Computed values

PBE predicts that a sheet of Bi₂SbAs₃Se₂Te₇ (remark: doubtful) has an electron affinity χ of 4.54 eV. r2SCAN predicts that a CuCaP(11-20) slab (space group P6₃/mmc) (8.0 Å film) has an electron affinity χ of 2.69 eV. HSE06@PBE gives a sheet of Pb2SeS an electron affinity χ of 2.84 eV. LDA predicts that a ScGaN₂(11-20) slab (space group R3m) (6.6 Å film) has an electron affinity χ of 2.64 eV. HSEsol gives the (111) surface of vacancy-ordered double perovskite Rb2PdCl6 (space group Fm-3m) (5.7 Å film) an electron affinity χ of 5.02 eV. rSCAN gives a GaInAsBi(11-20) slab (space group R3m) (8.9 Å film) an electron affinity χ of 4.00 eV. PBEsol gives an InNaTe₂(1 0 1) slab (space group I4/mcm) (10.8 Å film) an electron affinity χ of 4.05 eV. PBE+D3(BJ) predicts that a (11-20) film of Al₂GaSb₃ (about 9 Å thick ({110} on the underlying cubic axes), with P for the outermost Sb) has an electron affinity χ of 4.24 eV. r2SCAN gives a Ga₅As₄Sb(0 1 0) slab (space group Imm2) (10.2 Å film) an electron affinity χ of 4.22 eV. PBEsol predicts that a sheet of TlInI2 (remark: doubtful) has an electron affinity χ of 2.81 eV. r2SCAN predicts that the (001) surface of rutile GeO2 (space group P42/mnm) (8.7 Å film) has an electron affinity χ of 5.97 eV. PBE0 gives the (010) surface of TiGeO4 (space group Cmmm) (12.9 Å film) an electron affinity χ of 5.67 eV. rVV10 gives a sheet of thallium(I) oxide (Tl₂O) (space group R-3m) (1 layer) an electron affinity χ of 4.00 eV. r2SCAN gives a Ga₂In₃P₄As(0 1 0) slab (space group Imm2) (4.1 Å film) an electron affinity χ of 3.65 eV. PBE predicts that the (100) surface of YSc5N6 (space group C2/m) (6.9 Å film) has an electron affinity χ of 3.48 eV. PBEsol predicts that an Al₂GaN₃(1 0 0) slab (space group Cmc2₁) (9.4 Å film) has an electron affinity χ of 3.28 eV. SCAN predicts that a SnPbSe₂(1 0 0) slab (space group P4/nmm) (6.5 Å film) has an electron affinity χ of 4.08 eV. PBEsol gives an ilmenite zinc metastannate(0001) slab (14.0 Å film) an electron affinity χ of 5.10 eV. r2SCAN predicts that an AlGa₂SbAs₂(1 0 0) slab (space group I-4m2) (4.1 Å film) has an electron affinity χ of 3.76 eV. PBE0@PBE predicts that a sheet of 1T-hafnium disulfide (5 layers) has an electron affinity χ of 4.56 eV. HSE06 gives a SiSn(1 0 0) slab (space group Pmma) (12.4 Å film, hydrogen-capped) an electron affinity χ of 3.39 eV. PBE0@PBE predicts that a HfGeTe₄(1 1 0) slab (space group Cmc2₁) (11.5 Å film) has an electron affinity χ of 3.86 eV. PBE gives a HgCdS₂(1 1 0) slab (space group Pmn2₁) (14.6 Å film) an electron affinity χ of 4.92 eV. r2SCAN+rVV10 gives a rock-salt lead selenide(1 1 0) slab (space group Fm-3m) (11.0 Å film) an electron affinity χ of 4.32 eV. In experiments on PbSe (Fm-3m), the electron affinity is 4.2 eV.